| Formula | Space group | System | observed | Functional | Result |
|---|---|---|---|---|---|
| Sc5Ni2 | C2/c | - | - | DFT (r2SCAN) | net magnetization 0.0 μ_B/atom |
| orthorhombic AlTa$_3$N$_6$ | Pna2$_1$, No. 33 | - | - | DFT (r2SCAN) | theoretical density 9.37 g/cm^3; energy relative to competing phases 98 meV per atom; E$_{coh}$ per atom 6.87 eV atom⁻¹ |
| cubic Nb$_6$VGe | Pm-3, No. 200 | (201) surface | - | DFT (r2SCAN) | electron work function 3.9 eV |
| BaTi5Al3 | P4/nmm | - | - | DFT (r2SCAN) | theoretical density 3.92 g/cm^3; energy relative to competing phases 144 meV per atom; E$_{coh}$ per atom 4.21 eV atom⁻¹; D(E$_F$) 0.66 per eV per atom |
| rhombohedral NiIn$_3$O$_6$ | R-3, No. 148 | - | - | r2SCAN+U | theoretical density 6.85 g/cm^3; energy relative to competing phases 45 meV per atom |
| rhombohedral NiAuS$_2$ | R-3m, No. 166 | - | - | DFT (r2SCAN) | bulk modulus B 95 GPa |
| CaLa3Mg5 | R-3 | - | - | DFT (r2SCAN) | average volume per atom 31 Å³/atom |
| triclinic PbIrO$_4$ | P1, No. 1 | - | - | DFT (r2SCAN) | shear elastic modulus 61 GPa; E 151 GPa |
| monoclinic Ti$_3$AlP$_4$ | P2/m, No. 10 | - | - | r2SCAN+rVV10 | net magnetization 0.0 μ_B/atom |
| monoclinic V$_2$AsSe$_2$ | C2/m, No. 12 | - | - | r2SCAN+rVV10 | formation energy per atom -0.8 eV atom⁻¹ |
| tetragonal ZrO$_2$ | I4/mmm, No. 139 | - | ZrO2 (monoclinic, P21/c): shear modulus = 97 GPa (polycrystal, extrapolated to zero porosity); ZrO2 (phase not stated): Young's modulus = 210 GPa (approximate) | DFT (r2SCAN) | shear elastic modulus 44 GPa; E 122 GPa |
| orthorhombic Mn$_2$Pd | Cmmm, No. 65 | - | - | DFT (r2SCAN) | theoretical density 8.10 g/cm^3; energy relative to competing phases 8 meV per atom; E$_{coh}$ per atom 3.87 eV atom⁻¹; D(E$_F$) 0.43 per eV per atom |